Calculated properties

Within HSE06, a substitutional cobalt impurity at the gallium site (Co_Ga) in zincblende GaSb (#216) (energetically preferred configuration in each charge state) (remark: not checked against measurements) is found to have a relaxation volume for q = -1, EF at the VBM of -3.9 Å^3, a defect relaxation volume in charge state -1 at EF = E_CBM of -28.4 Å^3, a ∂E^f/∂ε_biax, (001) plane, tensile ε > 0, q = -1, EF = VBM of 15 meV/% and a strain coefficient of the formation energy for uniaxial stress along [110], tension positive, charge state q = -1, EF = VBM of 7 meV/%.

Within HSE06, a complex of a substitutional beryllium impurity at the indium site and a substitutional nitrogen impurity at the phosphorus site (Be_In–N_P) in cubic InP (#216) (energetically preferred configuration in each charge state) (remark: the pair may not be bound) is found to have a relaxation volume for q = -1, EF at the VBM of -51.0 Å^3, a defect relaxation volume in charge state -1 at EF = E_CBM of -65.2 Å^3, a ∂E^f/∂ε_biax, (001) plane, tensile ε > 0, q = -1, EF = VBM of 205 meV/%, a minimum ∂E_form/∂ε over orientations, uniaxial tension along [110] with lateral relaxation, charge state -1, Fermi level at Ev of 90 meV/% and a strain coefficient of the formation energy (tension positive) for uniaxial loading along [110] with free lateral relaxation, most positive over orientations, charge -1, Fermi level at EV of 113 meV/%.

A substitutional rhenium impurity at the silicon site (Re_Si) in zincblende Si₀.₅Ge₀.₅ (chemically ordered alloy, most stable configuration at every charge state) was studied in HSE06 (remark: not checked against measurements), where its relaxation volume for q = -1, EF at the VBM equals 2.9 Å^3, its defect relaxation volume in charge state -1 at EF = E_CBM equals 5.7 Å^3, its ∂E^f/∂ε_biax, (001) plane, tensile ε > 0, q = -1, EF = VBM equals -20 meV/% and its strain coefficient of the formation energy for uniaxial stress along [110], tension positive, charge state q = -1, EF = VBM equals -9 meV/%.

A complex of a substitutional hafnium impurity at the lanthanum site and a substitutional hafnium impurity at the lanthanum site (Hf_La–Hf_La) in hexagonal La₂O₃ (energetically preferred configuration in each charge state) was studied in DD-r2SCAN (remark: not checked against measurements), where its defect relaxation volume for q = 0 equals -5.8 Å^3, its dE_f/dε for biaxial strain in the (001) plane, tension positive, q = 0 equals 223 meV/%, its minimum ∂E_form/∂ε over orientations, uniaxial tension along [100] with lateral relaxation, charge state 0 equals -52 meV/% and its strain sensitivity of the defect formation energy under [100] uniaxial tensile stress, signed maximum over orientations (q = 0) equals 92 meV/%.

A substitutional molybdenum impurity at the gallium site (Mo_Ga) in zincblende GaP (energetically preferred configuration in each charge state) was studied in HSE06 (remark: not checked against measurements), where its relaxation volume for q = -1, EF at the VBM equals 0.8 Å^3, its defect relaxation volume in charge state -1 at EF = E_CBM equals 4.0 Å^3, its ∂E^f/∂ε_biax, (001) plane, tensile ε > 0, q = -1, EF = VBM equals -5 meV/% and its strain coefficient of the formation energy for uniaxial stress along [110], tension positive, charge state q = -1, EF = VBM equals -2 meV/%.

Within DD-r2SCAN, a complex of a substitutional gold impurity and sodium at an interstitial site (Au_Si–Naᵢ) in diamond cubic Si (#227) (energetically preferred configuration in each charge state) (remark: the spin is unsure) is found to have a defect relaxation volume for q = 0 of 16.0 Å^3, a lowest (most negative or least positive) strain derivative of the formation energy among defect orientations, (001) biaxial tension, q = 0 of -288 meV/%, a maximum dE_f/dε over defect orientations for biaxial tensile strain in the (001) plane, charge state 0 of -44 meV/%, a minimum ∂E_form/∂ε over orientations, uniaxial tension along [110] with lateral relaxation, charge state 0 of -140 meV/% and a strain sensitivity of the defect formation energy under [110] uniaxial tensile stress, signed maximum over orientations (q = 0) of -20 meV/%.

A substitutional strontium impurity at the lanthanum site (Sr_La) in rhombohedral LaAlO₃ (#167) (energetically preferred configuration in each charge state) was studied in DD-r2SCAN (remark: rough, as the host's stress is far from linear; not checked against measurements), where its relaxation volume for q = +1, EF at the VBM equals 1.7 Å^3 and its defect relaxation volume in charge state +1 at EF = E_CBM equals 0.3 Å^3.

Within r2SCAN, a complex of a substitutional scandium impurity at the hafnium site and a substitutional silicon impurity at the hafnium site (Sc_Hf–Si_Hf) in o-HfO₂ (#29) (energetically preferred configuration in each charge state) (remark: the pair may not be bound; not checked against measurements) is found to have a relaxation volume for q = -3, EF at the VBM of 10.3 Å^3, a defect relaxation volume in charge state -3 at EF = E_CBM of 5.0 Å^3, a ∂E^f/∂ε_biax, (001) plane, tensile ε > 0, q = -3, EF = VBM of -246 meV/% and a strain coefficient of the formation energy for uniaxial stress along [100], tension positive, charge state q = -3, EF = VBM of -18 meV/%.

A complex of a substitutional sulfur impurity at the silicon site and the silicon vacancy (S_Si–V_Si) in zincblende SiC (in the lowest-energy configuration along its migration path) was studied in PBEsol (remark: not checked against measurements), where its defect relaxation volume for q = 0 equals -2.9 Å^3.

Mg on In's site next to W on In's site in bixbyite In2O3 (Ia-3) (in its lowest form at each charge) was studied in r2SCAN (remark: not checked against measurements), where its relaxation volume for q = +2, EF at the VBM equals -5.9 Å^3, its defect relaxation volume in charge state +2 at EF = E_CBM equals 4.9 Å^3, its minimum dE_f/dε over defect orientations for biaxial tensile strain in the (001) plane, q = +2, EF at the VBM equals 51 meV/%, its biaxial strain coefficient of the defect formation energy ((001) plane, tensile positive), highest value over all orientations, charge state +2, Fermi energy at the valence-band edge equals 74 meV/%, its minimum ∂E_form/∂ε over orientations, uniaxial tension along [110] with lateral relaxation, charge state +2, Fermi level at Ev equals 12 meV/% and its strain coefficient of the formation energy (tension positive) for uniaxial loading along [110] with free lateral relaxation, most positive over orientations, charge +2, Fermi level at EV equals 28 meV/%.

A substitutional chromium impurity at the aluminum site (Cr_Al) in zincblende AlAs (#216) (energetically preferred configuration in each charge state) was studied in r2SCAN (remark: not checked against measurements), where its relaxation volume for q = +1, EF at the VBM equals -0.8 Å^3, its defect relaxation volume in charge state +1 at EF = E_CBM equals -3.9 Å^3, its ∂E^f/∂ε_biax, (001) plane, tensile ε > 0, q = +1, EF = VBM equals 4 meV/% and its strain coefficient of the formation energy for uniaxial stress along [110], tension positive, charge state q = +1, EF = VBM equals 2 meV/%.

Within HSEsol, a complex of a substitutional magnesium impurity at the silicon site and lithium at an interstitial site (Mg_Si–Liᵢ) in α-quartz SiO₂ (#154) (energetically preferred configuration in each charge state) (remark: not checked against measurements) is found to have a defect relaxation volume for q = 0 of 25.0 Å^3.

A complex of a substitutional fluorine impurity at the oxygen site and a substitutional iron impurity at the gallium site (F_O–Fe_Ga) in monoclinic Ga₂O₃ (energetically preferred configuration in each charge state) was studied in HSE06 (remark: the pair may not be bound; not checked against measurements), where its relaxation volume for q = +2, EF at the VBM equals 0.9 Å^3 and its defect relaxation volume in charge state +2 at EF = E_CBM equals 15.7 Å^3.

A complex of a substitutional arsenic impurity at the nitrogen site and a substitutional lithium impurity at the gallium site (As_N–Li_Ga) in wurtzite GaN (energetically preferred configuration in each charge state) was studied in r2SCAN (remark: not checked against measurements), where its relaxation volume for q = -1, EF at the VBM equals 13.7 Å^3, its defect relaxation volume in charge state -1 at EF = E_CBM equals 8.0 Å^3, its ∂E^f/∂ε_biax, (001) plane, tensile ε > 0, q = -1, EF = VBM equals -335 meV/% and its strain coefficient of the formation energy for uniaxial stress along [100], tension positive, charge state q = -1, EF = VBM equals -113 meV/%.

A complex of a substitutional fluorine impurity at the oxygen site and the silicon vacancy (F_O–V_Si) in zircon-type ZrSiO₄ (energetically preferred configuration in each charge state) was studied in r2SCAN (remark: not checked against measurements), where its relaxation volume for q = -3, EF at the VBM equals 9.6 Å^3, its defect relaxation volume in charge state -3 at EF = E_CBM equals -3.7 Å^3, its ∂E^f/∂ε_biax, (001) plane, tensile ε > 0, q = -3, EF = VBM equals -103 meV/%, its minimum ∂E_form/∂ε over orientations, uniaxial tension along [100] with lateral relaxation, charge state -3, Fermi level at Ev equals -62 meV/% and its strain coefficient of the formation energy (tension positive) for uniaxial loading along [100] with free lateral relaxation, most positive over orientations, charge -3, Fermi level at EV equals -37 meV/%.

Within r2SCAN, a complex of a substitutional boron impurity at the silicon site and the nitrogen vacancy (B_Si–V_N) in Si₂N₂O (#36) (energetically preferred configuration in each charge state) (remark: the pair may not be bound; not checked against measurements) is found to have a relaxation volume for q = -2, EF at the VBM of 5.0 Å^3, a defect relaxation volume in charge state -2 at EF = E_CBM of -16.3 Å^3, a ∂E^f/∂ε_biax, (001) plane, tensile ε > 0, q = -2, EF = VBM of -35 meV/% and a strain coefficient of the formation energy for uniaxial stress along [100], tension positive, charge state q = -2, EF = VBM of -60 meV/%.

Within HSE06, a complex of a substitutional carbon impurity at the oxygen site and a substitutional germanium impurity at the aluminum site (C_O–Ge_Al) in corundum (Al₂O₃) (energetically preferred configuration in each charge state) (remark: not checked against measurements) is found to have a relaxation volume for q = +1, EF at the VBM of 6.8 Å^3 and a defect relaxation volume in charge state +1 at EF = E_CBM of 15.0 Å^3.

A complex of a substitutional indium impurity and a single vacancy (In_Ni–V_Ni) in fcc Ni (in the lowest-energy configuration along its migration path) was studied in PBEsol (remark: the same calculation in RPBE missed its lab check), where its defect relaxation volume equals 4.3 Å^3.

Within HSE06, N on Ge's site next to Si on Ge's site in diamond-cubic Ge (Fd-3m) (in its lowest form at each charge) is found to have a defect relaxation volume for q = 0 of -23.0 Å^3, a lowest (most negative or least positive) strain derivative of the formation energy among defect orientations, (001) biaxial tension, q = 0 of 122 meV/%, a maximum dE_f/dε over defect orientations for biaxial tensile strain in the (001) plane, charge state 0 of 142 meV/%, a minimum ∂E_form/∂ε over orientations, uniaxial tension along [110] with lateral relaxation, charge state 0 of 6 meV/% and a strain sensitivity of the defect formation energy under [110] uniaxial tensile stress, signed maximum over orientations (q = 0) of 122 meV/%.

A complex of a substitutional silver impurity at the zinc site and the zinc vacancy (Ag_Zn–V_Zn) in zincblende ZnS (#216) (energetically preferred configuration in each charge state) was studied in DD-r2SCAN (remark: the pair may not be bound; not checked against measurements), where its relaxation volume for q = -3, EF at the VBM equals 0.7 Å^3, its defect relaxation volume in charge state -3 at EF = E_CBM equals -28.9 Å^3, its minimum dE_f/dε over defect orientations for biaxial tensile strain in the (001) plane, q = -3, EF at the VBM equals -6 meV/%, its biaxial strain coefficient of the defect formation energy ((001) plane, tensile positive), highest value over all orientations, charge state -3, Fermi energy at the valence-band edge equals 4 meV/%, its minimum ∂E_form/∂ε over orientations, uniaxial tension along [110] with lateral relaxation, charge state -3, Fermi level at Ev equals -6 meV/% and its strain coefficient of the formation energy (tension positive) for uniaxial loading along [110] with free lateral relaxation, most positive over orientations, charge -3, Fermi level at EV equals 3 meV/%.

Within r2SCAN, Cl migration by the interstitial mechanism in V (Im-3m) (at the highest saddle for diffusion in three dimensions, Cl next to 8 V) (remark: run without spin, though r2SCAN would give the crystal moments; rough, from a coarse k-mesh) is found to have a defect relaxation volume of 17.9 Å^3.

Within r2SCAN, a complex of a substitutional chlorine impurity at the oxygen site and fluorine at an interstitial site (Cl_O–Fᵢ) in monoclinic ZrO₂ (#14) (energetically preferred configuration in each charge state) (remark: not checked against measurements) is found to have a relaxation volume for q = +2, EF at the VBM of 19.8 Å^3, a defect relaxation volume in charge state +2 at EF = E_CBM of 20.0 Å^3, a ∂E^f/∂ε_biax, (001) plane, tensile ε > 0, q = +2, EF = VBM of -3 meV/% and a strain coefficient of the formation energy for uniaxial stress along [100], tension positive, charge state q = +2, EF = VBM of -83 meV/%.

Within HSE06, a substitutional platinum impurity at the germanium site (Pt_Ge) in rutile GeO₂ (energetically preferred configuration in each charge state) (remark: not checked against measurements) is found to have a defect relaxation volume for q = 0 of 4.6 Å^3, a dE_f/dε for biaxial strain in the (001) plane, tension positive, q = 0 of -40 meV/% and a strain derivative of the defect formation energy under uniaxial tension along [100], charge state 0 of -11 meV/%.

Within r2SCAN, vanadium at an interstitial site in cubic GaAs (in the lowest-energy configuration along its migration path) (remark: this method missed its lab check) is found to have a relaxation volume for q = +2, EF at the VBM of 13.4 Å^3 and a defect relaxation volume in charge state +2 at EF = E_CBM of 48.8 Å^3.

A complex of a substitutional beryllium impurity at the aluminum site and the nitrogen vacancy (Be_Al–V_N) in w-AlN (energetically preferred configuration in each charge state) was studied in HSE06 (remark: not checked against measurements), where its defect relaxation volume for q = 0 equals -4.9 Å^3, its dE_f/dε for biaxial strain in the (001) plane, tension positive, q = 0 equals 67 meV/%, its minimum ∂E_form/∂ε over orientations, uniaxial tension along [100] with lateral relaxation, charge state 0 equals 1 meV/% and its strain sensitivity of the defect formation energy under [100] uniaxial tensile stress, signed maximum over orientations (q = 0) equals 70 meV/%.

Within HSE06, a complex of a substitutional strontium impurity at the hafnium site and the oxygen vacancy (Sr_Hf–V_O) in ordered Hf₀.₅Zr₀.₅O₂ (#7) (chemically ordered alloy, most stable configuration at every charge state) (remark: not checked against measurements) is found to have a relaxation volume for q = -2, EF at the VBM of 11.1 Å^3, a defect relaxation volume in charge state -2 at EF = E_CBM of 7.6 Å^3, a ∂E^f/∂ε_biax, (001) plane, tensile ε > 0, q = -2, EF = VBM of -176 meV/% and a strain coefficient of the formation energy for uniaxial stress along [100], tension positive, charge state q = -2, EF = VBM of -13 meV/%.

Si on B's site next to a vacancy of N in BN (F-43m) (in its lowest form at each charge) was studied in r2SCAN (remark: not checked against measurements), where its relaxation volume for q = +2, EF at the VBM equals 5.1 Å^3, its defect relaxation volume in charge state +2 at EF = E_CBM equals 6.2 Å^3, its ∂E^f/∂ε_biax, (001) plane, tensile ε > 0, q = +2, EF = VBM equals -198 meV/%, its minimum ∂E_form/∂ε over orientations, uniaxial tension along [110] with lateral relaxation, charge state +2, Fermi level at Ev equals -149 meV/% and its strain coefficient of the formation energy (tension positive) for uniaxial loading along [110] with free lateral relaxation, most positive over orientations, charge +2, Fermi level at EV equals -50 meV/%.

Interstitial sulfur (Sᵢ) diffusion in Ta (#136) (highest TS for 3D diffusion, S coordination: 7 Ta, off-lattice host Ta) was studied in r2SCAN (remark: rough, from a coarse k-mesh), where its defect relaxation volume equals 17.3 Å^3.

Within r2SCAN, the bound C–vacancy pair, with the vacancy on the Si site, in molybdenum silicide (Mo₃Si) (#223) (nearest neighbors of C: 6 Mo) (remark: rough, from a coarse k-mesh) is found to have a defect relaxation volume of -3.5 Å^3.

Within HSE06, a substitutional antimony impurity at the gallium site (Sb_Ga) in CuAu-type In₀.₅Ga₀.₅As (chemically ordered alloy, most stable configuration at every charge state) (remark: not checked against measurements) is found to have a relaxation volume for q = +1, EF at the VBM of 19.8 Å^3, a defect relaxation volume in charge state +1 at EF = E_CBM of 36.5 Å^3, a ∂E^f/∂ε_biax, (001) plane, tensile ε > 0, q = +1, EF = VBM of -127 meV/% and a slope of defect formation energy vs. tensile strain, uniaxial stress loading along tetragonal [100], charge +1, Fermi level at VBM of -62 meV/%.

A complex of the beryllium vacancy and the beryllium vacancy (V_Be–V_Be) in wurtzite BeO (energetically preferred configuration in each charge state) was studied in r2SCAN (remark: not checked against measurements), where its relaxation volume for q = -2, EF at the VBM equals 5.8 Å^3, its defect relaxation volume in charge state -2 at EF = E_CBM equals -10.0 Å^3, its ∂E^f/∂ε_biax, (001) plane, tensile ε > 0, q = -2, EF = VBM equals -239 meV/%, its minimum ∂E_form/∂ε over orientations, uniaxial tension along [100] with lateral relaxation, charge state -2, Fermi level at Ev equals -91 meV/% and its strain coefficient of the formation energy (tension positive) for uniaxial loading along [100] with free lateral relaxation, most positive over orientations, charge -2, Fermi level at EV equals -89 meV/%.

H at a vacancy of Ru near Ru on Al's site in intermetallic RuAl (#221) was studied in r2SCAN (remark: it's magnetic in only some functionals), where its relaxation volume V_rel calculated with a supercell of 216 lattice sites equals 0.5 Å^3, its distance from the point-defect atom to the closest ruthenium atom equals 1.64 Å and its Bader charge on the H point-defect atom equals -0.46 e.